DFT results

Task: estimate the r2SCAN+rVV10 result for the etch step *Al + *OH + HBr(g) → *Al-Br + H2O(g) (HBr turning OH into H2O) on (0001)-oriented AlN whose top aluminum layer is 75% OH-capped and 25% H₂O-capped (cell area 1.00 nm²) (remark: other bonds change too; the polar slab has an unscreened field; the surface is metastable, as it has a lower form).
Answer: ZPE(separated products) − ZPE(separated reactants) 0.05 eV

Task: estimate the r2SCAN+rVV10 result for the reaction In-O + H2O → In-OH + H-O of one molecule with one In-O bond in amorphous InGaZnO4 (at one 2.19 Å bond picked as typical, with the attacked In bonded to 6 O, and the leaving O to 4 In at angles of 108°, 112° and 139° to the bond) (remark: a learned potential made the glass; other bonds change too; the attacked bond doesn't fully break).
Answer: ZPE-corrected minus uncorrected reaction energy (both measured from the free gas and the empty glass) 0.15 eV

Q: What does r2SCAN+rVV10 give for the reaction BCl3(g) → BCl2* + Cl* (dissociative adsorption) at two neighbouring rebonded atoms at a step's foot (bare Si and bare Si) on otherwise H-saturated Si(001)(2×1) containing rebonded SB steps (4.73 nm² supercell)?
A: The ZPE contribution to the overall reaction energy, from the separated reactants to the product is 0.03 eV.

Q: What does r2SCAN+rVV10 give for the reaction Ge2H6(g) → GeH3* + GeH3* (dissociative adsorption) at two bonded surface atoms (bare Ge and bare Ge) on otherwise H-terminated Si(110) (1.25 nm² supercell) (remark: other bonds change too; the product isn't quite the equation's)?
A: The ZPE contribution to the overall reaction energy, from the separated reactants to the product is -0.02 eV.

Task: estimate the r2SCAN+rVV10 result for the ligand transfer F* + NbCl5 → Cl* + NbFCl4, which hands Cl to a top Ga atom (originally bonded to 3 F and 2 O) on fluorinated β-Ga2O3(010), with 11.6 F per nm² (1.37 nm² cell) (remark: the ligand ends on another atom; the surface is metastable, as it has a lower form).
Answer: ΔE_ZPE for the reaction, from isolated reactants to isolated products 0.00 eV

Task: estimate the r2SCAN+rVV10 result for the reaction P (adatom) + Si (top layer) → P (top layer) + Si (adatom) (an adatom's exchange into the top layer) on clean Si(001)-2×1, strained by +3.0% in its plane (2.51 nm² cell) (remark: a bare dimer is flat rather than buckled in some state; its electronic state is in doubt; on this stretched face a flat dimer may be lower).
Answer: ZPE(final state) − ZPE(initial state) 0.00 eV

Task: estimate the r2SCAN+rVV10 result for the reaction 2 As (top layer) → As2(g) + a dimer vacancy (desorption of a group V dimer) at the two atoms of one dimer (bare As and bare As) on clean strained Si(001)-(2×1), ε∥ = +3.0% (2.51 nm² supercell).
Answer: zero-point energy correction to the reaction energy to the separated products -0.07 eV

Task: estimate the r2SCAN+rVV10 result for the reaction O-H* + (O)2AlEt* → (O)3Al* + C2H6 (later ligand exchange; following O-H* + AlEt3 → O-AlEt2* + C2H6 and then O-H* + O-AlEt2* → (O)2AlEt* + C2H6; the grafted Al is bonded to two O of the surface) on amorphous SiO2 with 4.1 OH per nm² (1.45 nm² cell) (remark: may be largely strain; one patch of a glass that a learned potential made).
Answer: zero-point energy correction to the reaction energy to the separated products -0.01 eV

Task: estimate the r2SCAN+rVV10 result for the etch step HBr(g) → Br (on 3 Ru) + H (on 3 Ru) (HBr breaking its H-Br bond) on clean Ru(0001) surface (1.01 nm² supercell).
Answer: ZPE(product) − ZPE(separated reactants) 0.02 eV

Q: What does r2SCAN+rVV10 give for the etch step *ZrCl + *O + HCl(g) → *ZrCl-Cl + *O-H (HCl splitting its H-Cl bond; once the site has reacted with 1 HCl) on clean monoclinic ZrO₂(1̄11) surface (1.33 nm² supercell)?
A: The ZPE(product) − ZPE(separated reactants) is 0.14 eV.

Q: What does r2SCAN+rVV10 give for the reaction H(g) + F* → HF(g) (abstraction by a radical) at a surface Ge atom on fluorine-terminated Ge(111) surface (1.25 nm² supercell)?
A: The change in zero-point energy from the separated reactants to the separated products is 0.18 eV.

Q: What does r2SCAN+rVV10 give for the reaction Si-C + HF → Si-F + H-C of one molecule with one Si-C bond in amorphous SiBCN (hydrogen content 8 at.%, cell composition Si₂₈B₂₄N₅₄C₈H₁₀) (for cleavage of one typical Si–C bond of length 2.01 Å, Si center bound to 2 N and 2 C, departing C bound to 4 Si, angles at C of 91°, 115° and 117° to the bond) (remark: the glass is a bond-switching model; this glass's gap and easiest reactions may be those of defects; the molecule splits at another bond first)?
A: The ZPE-corrected minus uncorrected reaction energy (both measured from the free gas and the empty glass) is 0.16 eV.